First-principles data

[r²SCAN+D3(BJ)-ATM] Na2YBiTe3Se (Pm, no. 6) (remark: doubtful): mean electron effective mass = 0.23 electron masses
[optPBE-vdW] BaRhAsO6 (P312): formation energy = -1.65 eV per atom
[r²SCAN+D3(BJ)] C4O6 (P2_1/c, no. 14), 2 GPa: lattice constant a = 4.563 Å, lattice constant b = 5.583 Å, lattice constant c = 8.777 Å, density = 2.375 g/cm³, mean distance to the nearest neighbour = 1.277 Å, shortest distance from O to its first shell of neighbours = 1.188 Å
[DFT-PBEsol] OsRuFe2P8 (C2/m, no. 12): volume = 13.4 Å³ per atom
[DFT-r2SCAN] GaAl6As7 (R3m, no. 160): lowest optical phonon at the zone centre (negative if imaginary) = 40.45 cm⁻¹, mean lattice thermal conductivity at 300 K = 52.04 W/(m K), lattice thermal conductivity across the c axis at 300 K = 59.20 W/(m K), lattice thermal conductivity along the c axis at 300 K = 37.73 W/(m K), mean lattice thermal conductivity at 300 K with a single isotope of each element = 52.40 W/(m K)
[RPA@r²SCAN] Sc2InAlN4 (P3m1): formation energy = -1.22 eV per atom
[DFT-r2SCAN] ZnCd2SSe2 (P3m1, no. 156) (remark: without LO-TO splitting): highest zone-center phonon frequency = 240 cm⁻¹
[N12] KNa4CuO2Se (P4/mmm, no. 123), uniaxial strain ∥ [001]: +3%: energy relative to the unstrained cell = 3.211 meV/atom, uniaxial stress, positive in tension = 1.661 GPa
[rSCAN] ScIr2Ga (Fm-3m, no. 225), (110) plane strained biaxially by +1%: density of states within about 0.2 eV of the Fermi level = 0.106 states/eV per atom
[DFT-r2SCAN] Ti2Ni2Cu2InAl (P-4m2), on the lattice of Ti2Pt2Cu2InAl: resistivity at 300 K = 53.5 μΩ cm
[HISS] Sn4PbGeSi2 (Cm, no. 8): density of states within about 0.4 eV of the Fermi level = 0.045 states/eV per atom
[DFT-PBEsol] MgCdZn4Te6 (P3m1, no. 156): volume = 29.8 Å³ per atom